Ho8CoIn3 (P63mc) by r2SCAN -> single-crystal elastic constant C11 107 GPa, single-crystal elastic constant C12 41.3 GPa, single-crystal elastic constant C13 38.2 GPa, single-crystal elastic constant C33 76.2 GPa, single-crystal elastic constant C44 42.2 GPa
Rb$_2$CrU$_3$O$_{12}$ (R$\bar{3}$m) by r2SCAN+U -> N$_V$ (300 K) 1.3e+20 per cm³, spacing between the uppermost valence band and the next one of like spin 0.00 eV, ΔE to VB top of opposite spin 0.25 eV
Ca$_5$PdAg$_2$ (Pbam) by r2SCAN -> cell volume per atom 29 Å³ per atom
Cs$_2$HgPuCl$_6$ (Pmmn) by r2SCAN+rVV10 -> heat of formation -2.0 eV per atom